First-principles data

Crystal & System & Functional & Maximum bond angle θ(Cl-W-F) [degrees] \\
\hline
gaseous WFCl4⁺ & singlet, cation of: tetrachlorofluorotungsten & ωB97X-D3(BJ) & 180 \\